Simulation summary

We ran PW91 on the molybdenum gallium arsenide MoGaAs [I4mm] and found that its density of states within about 0.2 eV of the Fermi level is 0.222 states/eV per atom and its mean Fermi velocity is 3.587 10⁵ m/s.
When the (001) surface of PtCuAl2 [P21] (14.5 Å film) is calculated with PBEsol, the density of states within about 0.2 eV of the Fermi level is 0.295 states/eV per atom.
We ran PBEsol on manganese aluminum boride MAB phase(100) (8.6-Å-thick slab) and found that its density of states within about 0.2 eV of the Fermi level is 0.645 states/eV per atom, its spin polarisation near the Fermi level is 11.82 % and its largest spin moment on one atom is 2.445 μB.
When the (010) surface of NbSb2 [C2/m] (7.2 Å film) is calculated with RPBE, the density of states within about 0.2 eV of the Fermi level is 0.616 states/eV per atom.
We ran r2SCAN on a sheet of 2H-tantalum disulfide (4-layer) and found that its density of states within about 0.2 eV of the Fermi level is 0.727 states/eV per atom.
When the (111) surface of Pt3Al intermetallic [Pm-3m] (6.7-Å-thick slab) is calculated with RPBE, the density of states within about 0.2 eV of the Fermi level is 0.914 states/eV per atom.
When the titanium niobium aluminum carbide TiNbAlC [P-3m1] is calculated with PBE, the density of states within about 0.2 eV of the Fermi level is 0.299 states/eV per atom.
We ran PBEsol on the tungsten molybdenum silicide W2MoSi6 [C2/m] and found that its density of states within about 0.2 eV of the Fermi level is 0.091 states/eV per atom.